Calculations on MoO2Cl2 adsorbed on Mo(110) with rev-vdW-DF2 (remark: this method missed its lab check on binding energies) yield a ΔG of adsorption at 200 °C and a pressure of 10 Pa, harmonic adsorbate model of -3.59 eV, a ΔG of adsorption at 300 °C and a pressure of 10 Pa, harmonic adsorbate model of -3.30 eV and a ΔG of adsorption at 400 °C and a pressure of 10 Pa, harmonic adsorbate model of -3.02 eV.
With HSE06 on r2SCAN geometries, we obtain for an O atom (bonded to 2 In and 2 Zn at 1.93 to 2.31 Å) in a-InZnO (In:Zn = 1:3) (defect-free quenched configuration #4) (remark: such values missed their lab check; a learned potential made the glass) a NQCC C_Q for ¹⁷O of 2.18 MHz.
Calculations on gaseous WO(OOH)Cl3 with ωB97X-D3(BJ) yield an electric dipole moment of 2.01 D.
With r2SCAN+rVV10//rev-vdW-DF2, we obtain for the decomposition of adsorbed CH3NC to adsorbed CH3 and CN over the Mo/N-terminated (001) surface of β-Mo2N (remark: not checked against measurements) an energy change of the surface reaction, each species adsorbed on its own of -0.41 eV.
With r2SCAN on r2SCAN+rVV10 geometries, we obtain for a C atom (bonded to H and 2 C, and to O of the surface) of intact adsorbed benzaldehyde on Ru(0001), with a quarter layer of O in hcp hollows (2×2) (coverage 0.99 per nm²) (remark: a bond of the surface opens) a ground-state QTAIM charge of C of 0.51 e, a final-state partial charge on C from Bader analysis, including the charge of the core hole of -0.59 e and an increase in the adsorbate's Bader electron population with the core hole (an overestimate of the charge transfer) of 1.12.
Calculations on the reaction NiF* → Ni* + F* on Ni-terminated δ-Ni2Si(100) (axes b < a < c) with rev-vdW-DF2 (remark: this method missed its lab check; the saddle is mainly another motion than the bond's breaking) yield a transition-state energy relative to the adsorbed reactant of 0.16 eV.
Calculations on the N_O defect in a-In-Ga-Zn-O with a cation ratio of In:Ga:Zn = 2:1:1 (charge 0, with N bonded to Zn at 1.92 Å, In at 2.13 Å, In at 2.15 Å, In at 2.21 Å) with r²SCAN (remark: a learned potential made the glass) yield a Bader charge of that N of -1.27 e.
With r2SCAN-D4//ωB97X-D3(BJ), we obtain for gas-phase Si(SiH3)Cl2 fragmentation yielding SiCl2 and SiH3 (remark: not checked against measurements) a bond dissociation energy at 0 K of 1.68 eV.
Calculations on polar orthorhombic Hf0.5Zr0.5O2 (space group 29) with cation-site Sc at 6.25% and compensating O vacancies on 1.56% of the O sublattice ((111)-oriented film at 0% epitaxial strain, biaxial, one Hf15Zr15Sc2O63 special quasirandom structure, uniform switching through the Pbcm phase, oxygen ions passing through the cation planes) with r2SCAN+rVV10 yield a mean anion shift relative to the cation sublattice of 0.704 Å and an effective charge of an anion over its travel of -2.02 e.
With PBE0-D3(BJ), we obtain for the gas-phase reaction Ta(nBu)Cl4 → TaCl4 + nBu a d_reactant(Ta-C), leaving ligand of 2.134 Å, a total WMBO to the leaving ligand of 0.91, a compliance-based force constant of the bond that breaks of 202 N/m, a Bader fragment charge of the leaving ligand before dissociation of -0.31 e and a D_e (frozen fragment geometries) of 322 kJ mol⁻¹.
With RPBE, we obtain for C in Fd-3m (in shear on (001) along [110], other stresses relaxed) (remark: the same calculation in r2SCAN missed its lab check; in r2SCAN an instability sets in before the peak) a theoretical shear strength at the first true-stress peak of 85.6 GPa.
With r2SCAN ΔSCF, we obtain for a metal with a share of the trapped electrons at an O vacancy (charge 0) in a-InGaO (In:Ga = 1:1) (remark: not checked against measurements; a learned potential made the glass; some sites may ionize in a larger cell; some sites aren't minima in HSE06; some sites include a lasting rearrangement of the glass) a ΔE_B(In 3d) relative to the In average in the defect-free film (mean of 17 sites where the atom is In) of -0.33 eV, a lowest In 3d binding energy shift among 17 In sites with respect to the In average in the defect-free film of -0.82 eV, an In 3d core-level binding energy shift relative to the In average in the defect-free film (maximum over 17 sites where the atom is In) of 0.19 eV, a site-to-site variation (1σ) in the In 3d core-level shift across the 17 sites where the atom in question is In of 0.26 eV, an avg. ΔBE(In 3d) (12 sites bonded to 4 O, vs. mean In BE of the defect-free film) of -0.31 eV and an avg. ΔBE(In 3d) (3 sites bonded to 5 O, vs. mean In BE of the defect-free film) of -0.46 eV.
With HSE06-D3(BJ)//r2SCAN+rVV10, we obtain for the reaction Cl* + H* → HCl(g) (recombinative desorption) at the two atoms of one dimer (Ge-Cl and Ge-H) on otherwise H-covered Ge(001)-2×1 under −3.0% in-plane strain (surface cell area 2.41 nm²) (remark: r2SCAN+rVV10 missed its lab check on barriers) an activation energy of 1.79 eV, a reverse activation energy from the adsorbed products of 0.06 eV and an E_a,overall incl. desorption (largest energy increase from any state to a later one) of 2.07 eV.
With RPBE + a Boltzmann size-effect model, we obtain for LuNi2Ge2 in I4/mmm (orientation-averaged, single crystal, diffuse surface scattering (p = 0)) (remark: not checked against measurements; its bulk resistivity comes from a calculation that missed its lab check) a 295 K resistivity of a 5 nm-thick film of 40.0 micro-ohm cm, a 295 K resistivity of a 10 nm-thick film of 33.7 micro-ohm cm, a 295 K resistivity of a 20 nm-thick film of 30.6 micro-ohm cm and a 295 K resistivity of a 50 nm-thick film of 28.8 micro-ohm cm.
With B2GP-PLYP-D3(BJ)//ωB97X-D3(BJ), we obtain for gas-phase negative ion formation via e⁻ + CHI2 → CHI⁻ + I (remark: not checked against measurements) a minimum energy thermochemically required for the reaction at 0 K of 0.84 eV.
Calculations on tin substituting for zinc together with added hydrogen near the amorphous Al2O3/amorphous InGaZn4O7 interface (0.3 angstroms inside the InGaZn4O7 (amorphous) from interface 1) with HSE06 (remark: one site in one model; a metastable level; this method missed its lab check) yield a Fermi level above the amorphous InGaZn4O7 VBM at which charge states +2 and +1 have equal formation energy of 1.40 eV.
With r²SCAN, we obtain for an O atom (bonded to 3 In; 3.81 Å from the defect) at an O vacancy (charge +2; the missing O was bonded to 4 In; nearest metals In at 2.3 Å, In at 2.4 Å, In at 2.5 Å, In at 2.6 Å and In at 3.6 Å) in amorphous InGaZnO_x (In/Ga/Zn molar ratio 3/1/1) (remark: not checked against measurements; a learned potential made the glass; without the cell's charged background, about 0.2 eV higher per unit of positive charge; with the core hole its sign may differ) an initial-state O 1s core-level shift (CLS) from the mean O binding energy in the defect-free film of 0.02 eV and an initial-state O 1s core-level shift (CLS) from the same atom's binding energy in the pristine structure of 0.10 eV.
Calculations on a Zn atom (neighbours O at 1.91, 1.99, 2.09 and 2.26 Å; H at 1.81 Å; nearest metal Zn at 2.81 Å; 1.81 Å from the defect) at an O vacancy holding one H (charge +1; as H on metal; the missing O was bonded to 2 In, 1 Ga and 1 Zn; nearest metals In at 2.1 Å, Zn at 2.2 Å, Ga at 2.2 Å, In at 2.8 Å and Ga at 3.3 Å) in a-InGaZnO4 cooled at a rate of 3 × 10¹² K/s with LAK ΔSCF on r2SCAN geometries (remark: not checked against measurements; a learned potential made the glass; includes a lasting rearrangement of the glass; without the cell's charged background, about 0.2 eV higher per unit of positive charge) yield an E_B(Zn 2p) − ⟨E_B(Zn 2p, defect-free film)⟩ of -0.08 eV.
With PBE0-D3(BJ), we obtain for the gas-phase reaction Ta(iBu)F4 → TaHF4 + Me2C=CH2 an imaginary frequency of the transition state (absolute value) of 395 cm^-1, an internuclear distance of the partially broken C-H bond in the activated complex of 1.699 Å, an internuclear distance of the partially broken Ta-C bond in the activated complex of 2.350 Å and a R_TS(Ta-H) for bond formation of 1.821 Å.
With transition-state theory on r2SCAN+rVV10, we obtain for H2O adsorbed on a full inhibitor layer of aniline (bound by aniline + OH* → C6H6N* + H2O; 2.7 per nm²) on a-MoO3 surface (4.1 OH nm⁻²) representing the native oxide of molybdenum (1.46 nm² surface unit cell) (remark: this method missed its lab check on layers' densities and losses; one patch of a glass that a learned potential made) an Arrhenius activation energy of molecular desorption at 250 °C of 0.52 eV, a base-10 logarithm of the Arrhenius A factor for non-dissociative desorption in s⁻¹ at 250 °C of 16.4, a common logarithm of k_des in s⁻¹ for the molecularly adsorbed species leaving intact at 150 °C of 10.2, a common logarithm of k_des in s⁻¹ for the molecularly adsorbed species leaving intact at 250 °C of 11.4, a common logarithm of k_des in s⁻¹ for the molecularly adsorbed species leaving intact at 350 °C of 12.2 and a common logarithm of k_des in s⁻¹ for the molecularly adsorbed species leaving intact at 450 °C of 12.7.
Calculations on the gas-phase dissociative electron attachment e⁻ + CF2=CH → CF2⁻ + CH (parent molecule: 2,2-difluorovinyl radical) with B2GP-PLYP-D3(BJ)//ωB97X-D3(BJ) (remark: not checked against measurements) yield a minimum energy thermochemically required for the reaction at 0 K of 4.69 eV.
With harmonic transition-state theory on RPBE//rev-vdW-DF2, we obtain for the reaction Co(CH3C(O)CHC(CH2)O)(acac)2* → Co(acac)2* + CH3C(O)CHC(CH2)O* on Al/Co-terminated CoAl(110) (acac: acetylacetonate) (remark: close to its periodic image, so may depend on the cell's size; no saddle was found on the path) a log10(k_1/s⁻¹), forward step, T = 200 °C of 13.0, a log10(k_1/s⁻¹), forward step, T = 300 °C of 13.1, a log10(k_1/s⁻¹), forward step, T = 400 °C of 13.1 and a lg(k_rev/s⁻¹) at 300 °C, site-normalised, unit coverages of 3.8.
With HISS, we obtain for Sc on the Si site in 4H-SiC in P6_3mc (Si_k site, net magnetic moment 1 μB when the charge is 0 and 0 μB when it is -1) (remark: such values missed their lab check) a spectral width of the emission at T = 0 K (e⁻ capture, initial q = 0) of 0.44 eV.
Calculations on neutral Si–Ge bond hydrolysis in SiH3–GeH3 (SiGe cluster model) in water (direct mechanism in pure water, no adduct, 3 extra explicit H2O) with ωB97M-V/SMD//B3LYP-D4 (remark: this method missed its lab check; ωB97M-V's barriers for Ge and SiGe are far above those from measured etch rates) yield a ΔG‡ component at 25 °C from the electronic energy in vacuum of 141.5 kJ mol⁻¹, a solvation contribution to the Gibbs free energy of activation (implicit solvent, 25 °C) of -65.7 kJ mol⁻¹, a ΔZPE‡ at 25 °C of -6.3 kJ mol⁻¹, a thermal enthalpy contribution to the Gibbs free energy of activation at 25 °C of -0.7 kJ mol⁻¹ and an entropy correction (-TΔS) to the Gibbs activation energy at 25 °C of 39.1 kJ mol⁻¹.
Calculations on the gas-phase reaction Al(iPr-amd)(CH3)2 → Al(iPr-amd)(CH3) + CH3 (iPr-amd: N,N'-diisopropylacetamidinate) with ωB97M-V//PBE0-D3(BJ) (remark: not checked against measurements) yield a reaction enthalpy at 298 K of 373.8 kJ mol⁻¹.
With r2SCAN+rVV10//rev-vdW-DF2, we obtain for Mo3P in I-42m (remark: not checked against measurements) a formation free energy at 200 °C with harmonic phonons, referenced to solid Mo and black phosphorus of -0.373 eV atom⁻¹, a formation free energy at 300 °C with harmonic phonons, referenced to solid Mo and black phosphorus of -0.374 eV atom⁻¹ and a formation free energy at 400 °C with harmonic phonons, referenced to solid Mo and black phosphorus of -0.374 eV atom⁻¹.
Calculations on Pt3Sb2 in Ibam (r2SCAN structure, axes c < a < b) with r2SCAN + Boltzmann transport with a constant relaxation time (remark: this method missed its lab check on Hall coefficients for a constant mean free path; the mean Hall coefficient's sign depends on the scattering that is assumed) yield a weak-field ordinary Hall coefficient at 295 K with the magnetic field along the a axis of 3.02 ×10⁻¹⁰ m³/C, an ordinary Hall coefficient for B ∥ b and ω_cτ ≪ 1 at 295 K (R_H < 0 for electrons) of 1.91 ×10⁻¹⁰ m³/C, a low-field ordinary R_H (295 K, H ∥ c) of 0.928 ×10⁻¹⁰ m³/C and a direction-averaged ordinary low-field Hall coefficient R_H at 295 K (negative for electrons) of 1.95 ×10⁻¹⁰ m³/C.
With HSE06 on r2SCAN geometries, we obtain for an O atom (bonded to 2 In and 2 Ga; 2.58 Å from the defect) at interstitial H (charge -1; as H on metal; nearest metals In at 1.8 Å, Ga at 1.8 Å, Zn at 2.8 Å, Ga at 3.0 Å and In at 3.1 Å) in amorphous InGaZnO_x (In/Ga/Zn molar ratio 2/3/1) (remark: such values missed their lab check; a learned potential made the glass; usually not the lowest form at this charge) a NQCC C_Q for ¹⁷O of 4.87 MHz.
With r2SCAN + spin-orbit coupling, we obtain for Pt3Ga in I4/mcm (r2SCAN structure) (remark: the lattice has imaginary phonons at 295 K in one or more functionals) an average Fermi velocity of 3.93 ×10⁵ m/s.
With r2SCAN with a full core hole, we obtain for an O atom (neighbours Ga at 1.82 Å (which has 4 O), In at 2.06 Å (5 O), In at 2.15 Å (5 O)) in amorphous InGaZnO_x (In/Ga/Zn molar ratio 4/2/3) (pristine, quenched model 4, 1 eV broadening, energies calibrated against the measured ZnO peak) (remark: not checked against measurements; a learned potential made the glass) an O K-edge XAS peak cross-section (1st of 3 peaks) of 0.84 Mb, a σ_peak (O K-edge, 2nd of 3 peaks) of 0.72 Mb and an oxygen K-edge X-ray absorption cross section at peak 3 of 3 of 0.58 Mb.
With r²SCAN, we obtain for the Σ33 [11-2](714) symmetric tilt boundary in RhAl (CsCl structure) (remark: not checked against measurements) a separation energy of 2.95 J m-2.
With r2SCAN+rVV10//PBE0-D3(BJ), we obtain for the gas-phase reaction Al(C2H5)2I → Al(C2H5)I + C2H5 (remark: not checked against measurements) a reaction enthalpy at 298 K of 285.8 kJ mol⁻¹.